Computed values

| crystal | symmetry | case | functional | remark | result | measured |
|---|---|---|---|---|---|---|
| Ba₂V₀.₅Fe₀.₅O₄ | P2₁/c | random mixed crystal | r2SCAN+U | - | E_form -2.81 eV per atom | - |
| orthorhombic ZnCoTeO₃Br₂ | Pccn | - | r2SCAN+U+rVV10 | - | vertical distance between the top and bottom atoms of a layer 6.34 Å; interlayer d-spacing of the bulk 7.91 Å; min. interlayer contact length 3.33 Å | - |
| beta-Ga2O3 | C2/m | Al on Ga's site next to F on O's site | DFT-HSE06 | - | binding energy Eb (Al_Ga⁰ + F_O⁺ ⇌ (Al_Ga–F_O)⁺, positive means attraction) 0.00 eV | - |
| monoclinic BeLiN | P2₁/c | Si-on-N substitution | r2SCAN with HSE06 band edges | - | N_unpaired (q = +3) 0.00; N_unpaired (q = +1) 0.00; N_unpaired (q = 0) 1; N_unpaired (q = -1) 0.00 | - |
| cubic In₃SeS₃ (110) | I4̄3m | half a plane of In₂Se₂S₂ termination above In₃SeS₃ | DFT-r2SCAN | - | electron work function 4.41 eV | - |
| orthorhombic Mg₂GeSe₄ | Pnma | F-on-Se substitution, site 8d at 0.17 0.52 0.25, in the growth that favours it most | r2SCAN with HSE06 band edges | - | formation energy with the Fermi level at midgap 1.87 eV | - |
| orthorhombic zinc orthotitanate (101) | Imma | half a plane of Zn termination above Zn and 4 O, from the bulk band edges | DFT-HSE06 | - | ionization energy 5.49 eV | - |
| tetragonal BeMgSe₂ | I4̄2d | Li-on-Be substitution, in the growth that favours it most | r2SCAN with HSE06 band edges | further charges may be stable | defect formation energy of the +1 charge state for EF at the valence band edge 1.22 eV; defect formation energy of the 0 charge state for EF at the valence band edge 0.99 eV; defect formation energy of the -1 charge state for EF at the valence band edge 1.80 eV | - |
| rhombohedral GaTi₆N (112̄0) | R3̄ | Ti termination above Ti and Ti | DFT-r2SCAN | - | mean of the two principal surface stresses (tension positive) 1.8 N/m | - |
| C3H4KN3OS3 | P-1 | (011) surface, ending in H (out of HN) over S (out of HS), H (out of HS), N (out of HN) and C, from the bulk band edges | r2SCAN+rVV10 | - | conduction band minimum below the vacuum level 3.36 eV | - |
| rhombohedral Sr₆CaZrB₆O₁₈ | R3̄ | Al-on-Zr substitution, in the growth that favours it most | r2SCAN with HSE06 band edges | further charges may be stable | defect formation energy of the 0 charge state for EF at the valence band edge 0.50 eV; defect formation energy of the -1 charge state for EF at the valence band edge 2.04 eV | - |
| Sr3Ga2P4 | C2/c | Si on Ga's site, in the growth that favours it most | r2SCAN with HSE06 band edges | - | defect formation energy of the +1 charge state for EF at the valence band edge -0.34 eV; defect formation energy of the 0 charge state for EF at the valence band edge 1.21 eV; defect formation energy of the -1 charge state for EF at the valence band edge 2.79 eV | - |
| trigonal Hf₂YN₃ (101̄2) | P3̄m1 | Hf2YN3 termination above Hf2YN3 | DFT-r2SCAN | - | surface energy 1.54 J/m² | - |
| 6H-zinc sulphide | P6₃mc | H interstitial defect, in the growth that favours it most | r2SCAN with HSE06 band edges | - | formation energy with the Fermi level at midgap 2.06 eV | - |
| hexagonal Zr₄InN₃ (0001) | P6₃/mmc | In termination above Zr and, on the other side, Zr termination above N, Zr and N | DFT-r2SCAN | - | mean surface excess energy per unit area 1.88 J/m²; average tensile surface stress (τ11 + τ22)/2 1.9 N/m | - |
| orthorhombic InAgSbS₄ (103) | Imma | Sb termination above 3 S | DFT-r2SCAN | - | electron work function 5.23 eV | - |
| orthorhombic GaInN₂ | Pmc2₁ | Ga_In + In_Ga antisite pair, charge: 0 | DFT-r2SCAN | - | antisite pair formation energy (nearby sites) 0.15 eV | - |
| tetragonal Pd₂La₂O₅ | P4₂/m | F-on-O substitution, site 2e at 0 0 0.25, in the growth that favours it most | r2SCAN with HSE06 band edges | further charges may be stable | formation energy with the Fermi level at midgap 0.57 eV | - |
| monoclinic C₉H₄FeN₂O₄ (103̄) | P2₁/c | O (out of ON) termination above H, C (out of FeC₂ON), half a plane of C₄O₂H₂, FeCON (out of FeC₂ON), C₂OH, ON, C₆H₂, N (out of ON) and C₂OH, from the bulk band edges | r2SCAN+rVV10 | - | conduction band minimum below the vacuum level 3.67 eV | - |
| tetragonal Y₂VO₈P (100) | I4̄m2 | O termination above O and Y₂VO₄P | DFT-r2SCAN | - | outward displacement of the outermost O atoms relative to the slab centre 0.00 Å | - |
| monoclinic Ca₂Ge₃O₈ | C2/m | Ge-on-Ca antisite | r2SCAN with HSE06 band edges | further charges may be stable | emission FWHM at 300 K for hole capture in charge state 0 0.69 eV | - |
| rhombohedral chromium sesquisulfide | - | - | DFT-r2SCAN | - | E_form -1.04 eV per atom | Cr2S3 (phase not stated): formation enthalpy = -110 kcal/mol (298 K) |
| orthorhombic MgNi₂O₅ (010) | Cmcm | MgO₂ termination above O | DFT-r2SCAN | - | surface energy 0.42 J/m² | - |
| GeTeSe | P21/m | - | r2SCAN+rVV10 | - | E_exf 24.8 meV/Å²; E_exfoliation 130 meV/atom; single-layer ionization energy (IE) 4.62 eV; 1L electron affinity 4.45 eV | - |